Computed values

Zn6SSe3Te2 in P3m1
functional: PBE
volume per atom: 24.9 Å^3/atom

monoclinic Hf1 O6 Sn1 Sr2 in C2/m
functional: MS2
volume per atom: 13.4 Å^3/atom

monoclinic Nb3 O8 W1 in P2/m, -1% isotropic strain within the (001) plane
functional: PET-MAD-S 1.6 (machine-learned potential)
volume per atom: 11.5 Å^3/atom

rhombohedral Co1 Cu1 in R3̄m
functional: PBEsol
volume per atom: 10.9 Å^3/atom